Calculated properties

N12 predicts that Sb substituting for S (next to 1 Cr, 2 Ga and 1 Mg) in MgCrGaS4 [Imma] (1 in 16) (remark: doubtful: the moment doesn't fit the electron count, so bands are partly filled on this k-mesh) has a calculated gap between filled and empty levels of 0.000 eV.
rev-vdW-DF2 gives a neutral Te-on-Ge antisite (site 2 of 3) in Sn2Ge3SeTe4 [Cm] (30-atom cell) a calculated gap between filled and empty levels of 0.000 eV.
DD-r2SCANH gives a neutral Zn monovacancy (V_Zn) in LiZn2GaO4 [I-42m, #121] (32-atom simulation cell) a calculated gap between filled and empty levels of 2.442 eV, a net spin moment of the cell of 2 μB and a largest spin moment on one atom of 0.477 μB.
LDA gives a substitutional Y impurity at the Mg site (Y_Mg) in antifluorite dimagnesium carbide (site fraction 1/32) a calculated gap between filled and empty levels of 0.000 eV.
PBEsol predicts that a substitutional N impurity at the O site (N_O) (4-fold site) in NaC2O2 [P2_1/c, #14] (6.25% N-doped) has a calculated gap between filled and empty levels of 0.601 eV.
PBEsol+SOC gives a substitutional P impurity at the O site (P_O) (next to 1 W) in wolframite-type magnesium tungstate [P2/c, #13] (site fraction 1/16) a calculated gap between filled and empty levels of 0.417 eV.
HSE06 predicts that a substitutional O impurity at the F site (O_F) in RuAgF6 [P-31c, #163] (2.78% O-doped) has a calculated gap between filled and empty levels of 1.875 eV, a net spin moment of the cell of 17 μB and a largest spin moment on one atom of 1.894 μB.
PBEsol gives a neutral Ga monovacancy (V_Ga) (site 5 of 5) in ordered Ga2.5Al0.5N2As [Cm, #8] (36-atom simulation cell) a calculated gap between filled and empty levels of 0.000 eV.
r2SCAN+D3(BJ) predicts that a neutral Br vacancy (site 2 of 3) in Zr2IBr5 [Amm2] (32-atom cell) has a calculated gap between filled and empty levels of 0.000 eV.
HSE06 predicts that a neutral Sn vacancy (9-fold site) in Ta4Ni5Sn5 [I-4] (28-atom cell) has a calculated gap between filled and empty levels of 0.173 eV.
vdW-DF2 predicts that ordered Sn0.125Ge0.75Si0.125 [Pm, #6] has a calculated gap between filled and empty levels of 0.000 eV.
HSE06 predicts that Ga substituting for Pb (site 2 of 3) in Pb4SSe3 [Imm2] (1 in 16) has a calculated gap between filled and empty levels of 0.000 eV.
HSE06 predicts that a substitutional Y impurity at the Ca site (Y_Ca) in cubic calcium metasilicate perovskite [Pm-3m, #221] (25% Y-doped) has a calculated gap between filled and empty levels of 0.000 eV.
LDA predicts that Si substituting for Al (site 2 of 2) in In4Al2NP5 [Pm] (1 in 4) has a calculated gap between filled and empty levels of 0.000 eV.
LDA gives a neutral P-on-Al antisite defect (P_Al) (site 1 of 2) in In4Al2P3As3 [P3m1, #156] (48-atom simulation cell) a calculated gap between filled and empty levels of 0.000 eV.
mBEEF predicts that SnSi4C [P3m1] has a calculated gap between filled and empty levels of 0.047 eV.